{"compound": "tetragonal Cd4ZnSeTe4", "space_group": "I-4m2", "system": "under biaxial strain of -2.25% in the (001) plane", "method": "Stillinger-Weber (force field)", "lowest optical phonon frequency at Γ (imaginary shown as negative) [cm^-1]": 40.62}